formula  symmetry  case  theory  remark  result  experiment
Ni (nickel)  Fm-3m  (5 -1 1) face, unreconstructed, vicinal to (100)  r2SCAN+rVV10 on rescaled PBEsol geometries  not checked against measurements  WF 4.79 eV  -
MoSi2  I4/mmm  cleavage through a sheet of F on Si sites in the (001) plane, C11b structure, 2.44 F per nm² or 1 per 4 primitive cells of the plane, neutral cell, cut between atomic planes 1.33 Å apart, with Si outermost on both sides, with F on the relaxed surface after cleaving  r2SCAN  -  WF (of the face with F) 4.65 eV  -
Rh (rhodium)  Fm-3m  (650) facet, unreconstructed, vicinal to (110)  RPBE on rescaled PBEsol geometries  not checked against measurements  WF 4.40 eV  Rh (Fm-3m): work function 4.98 eV (thermionic)
Fe (iron)  Im-3m  cleavage fracture on a (100) plane decorated with Sb_Fe substitutional defects, 3.22 Sb per nm² or 1 per 4 primitive cells of the plane, neutral cell, cut between atomic planes 1.39 Å apart, with Sb on the relaxed surface after cleaving  PBEsol  -  WF (of the face with Sb) 4.04 eV  -